gaseous (CH3)2CHNC(N(CH3)2)NC(CH3)2 / ωB97M-V//ωB97X-D3(BJ) (remark: not checked against measurements) / adiabatic ionisation energy: 7.21 eV
gaseous ScCl(NHMe), name: chloro(methylamido)scandium / ωB97M-V//ωB97X-D3(BJ) (remark: not checked against measurements) / adiabatic ionisation energy: 6.16 eV
gaseous (CH3)2CNH2 / ωB97M-V//ωB97X-D3(BJ) (remark: not checked against measurements) / adiabatic ionisation energy: 5.21 eV
gaseous TiF2Cl, name: chlorodifluorotitanium / CCSD(T)//ωB97X-D3(BJ) (remark: not checked against measurements; a large triples correction) / adiabatic ionisation energy: 9.25 eV
gaseous CH3CH2NHCH2CH2 / ωB97M-V//ωB97X-D3(BJ) (remark: not checked against measurements) / adiabatic ionization potential with rearrangement of the cation: 4.72 eV
gaseous ZnCl2, name: zinc dichloride / PBE0-D3(BJ)//ωB97X-D3(BJ) (remark: not checked against measurements) / adiabatic ionisation energy: 11.44 eV / vertical first electron affinity: 0.31 eV / adiabatic electron affinity (EA_a): 1.14 eV / vertical electron detachment energy of the anion: 2.38 eV
gaseous Cu(NMe2), name: (dimethylamido)copper / B2GP-PLYP-D3(BJ)//ωB97X-D3(BJ) (remark: not checked against measurements; a structure keeps a stray imaginary mode) / adiabatic ionisation energy: 6.78 eV
gaseous TiCl2(StBu), name: (tert-butanethiolato)dichlorotitanium / ωB97M-V//ωB97X-D3(BJ) (remark: not checked against measurements) / adiabatic ionisation energy: 7.69 eV